At the r2SCAN meta-GGA level, Ru₉Pt (space group P6̄m2, #187) ((101̄0) biaxial strain, ε = -1.5%) shows a unit cell dimension c of 21.17 Å, a mass per unit volume of 13.67 g cm⁻³, an avg. NN distance rNN of 2.600 Å, a min. Ru–1NN distance of 2.569 Å, a largest Ru–ligand distance in the first coordination shell of 2.737 Å and a (101̄0) out-of-plane strain of 1.085 %.

According to DFT (PBE), Mg2CdZn2O5 (space group R3m) (+0.75% biaxial strain in the (10-10) plane) has a unit cell dimension c of 41.63 Å, a mass per unit volume of 4.660 g cm⁻³, an avg. NN distance rNN of 2.014 Å, a min. Cd–1NN distance of 2.179 Å, a largest Cd–ligand distance in the first coordination shell of 2.245 Å and a (101̄0) out-of-plane strain of -0.754 %.

At the DFT (PBE) level, ordered W₀.₇₅Mo₀.₂₅O₃ (space group P4, #75) ((001) biaxial strain, ε = -1.5%) (remark: doubtful) shows a unit cell dimension c of 8.190 Å and a (001) out-of-plane strain of 0.827 %.

According to DFT (PBE), PtNi₃AuZn₃ (space group P4̄m2, #115) ((100) biaxial strain, ε = -1.6%) has a unit cell dimension c of 7.430 Å, a mass per unit volume of 11.97 g cm⁻³, an avg. NN distance rNN of 2.614 Å, a min. Pt–1NN distance of 2.631 Å, a largest Pt–ligand distance in the first coordination shell of 2.698 Å and a (100) out-of-plane strain of 2.093 %.